DFT results

Ba3Nb2O8 [C2/c, monoclinic] by G0W0@r2SCAN, before the exciton -> theoretical G0W0 band gap without excitonic effects 6.82 eV
AlMoO4F [C2/c, monoclinic] by G0W0@r2SCAN, before the exciton -> theoretical G0W0 band gap without excitonic effects 6.88 eV